## Q³ α-cristobalite SiO$_{2}$(101) surface (4.9 SiOH nm⁻²), band of the Si-O stretch of OH bonded to Hf and Si (one mode per cell) at the reacting site after the step Ge-O-H* + HfCl4 → Ge-O-HfCl3* + HCl (earlier: GeCl4 binds at O-H and loses Cl as HCl, then H2O replaces the grafted group's Cl with OH, releasing HCl (three times)), 1.6 nm² cell
r2SCAN+rVV10 results
remark: the product may have lower forms
avg. bond length (stretching bonds): 1.694 angstrom
bond-parallel Cartesian force constant k$_{∥}$ between the two bonded atoms: 16.2 eV/Å²

## β-Si$_{3}$N$_{4}$(0001) functionalized with OH at 6.0/nm² and NH at 6.0/nm², band of the antisymmetric Hf-N stretch of N bonded to two C and Hf (mixed with the rock of CH3 bonded to N; symmetric N-C stretch of CH3 bonded to N; 2 modes per cell) at the reacting site after the step O-H* + Hf(NMe2)4 → O-Hf(NMe2)3* + HNMe2, 1.5 nm² cell
r2SCAN+rVV10 results
remark: the product may have lower forms
avg. bond length (stretching bonds): 2.012 angstrom
bond-parallel Cartesian force constant k$_{∥}$ between the two bonded atoms: 20.0 eV/Å²
proportion of the band due to the named motion: 48 %

## Ru(0001), with a quarter layer of O in hcp hollows (2×2), band of the C-C stretch of CH bonded to two C and Pt (mixed with the bend of CH bonded to two C and Pt; C-C stretch of CH3 bonded to C; the highest in wavenumber of 3 such; one mode per cell) at the reacting site after the step Pt(MeCp)Me3 → Pt(MeCp)Me2* + Me*, 1.0 nm² cell
r2SCAN+rVV10 results
remark: the product may have lower forms
avg. bond length (stretching bonds): 1.423 angstrom
bond-parallel Cartesian force constant k$_{∥}$ between the two bonded atoms: 27.2 eV/Å²
proportion of the band due to the named motion: 42 %

## hydroxylated α-Al2O3(0001), with 15.3 bridging OH per nm², band of the Al-O stretch of OH bonded to two Al (one mode per cell) at the reacting site before the step O-HfCl3* + H2O → O-HfCl2(OH)* + HCl (earlier: HfCl4 binds at O-H and loses Cl as HCl), 1.4 nm² cell
rev-vdW-DF2 results
avg. bond length (stretching bonds): 1.813 angstrom